Computed values

TaSbAs (space group P1) was studied in SOGGA (remark: doubtful: it includes the strain energy of another functional's geometry), where its alloy formation enthalpy from the C2/m parent compounds TaAs₂ and TaSb₂ equals 35.31 meV/atom.

Ta₄SbAs₇ (space group P1) was studied in SOGGA (remark: doubtful: it includes the strain energy of another functional's geometry), where its alloy formation enthalpy from the C2/m parent compounds TaAs₂ and TaSb₂ equals 18.89 meV/atom.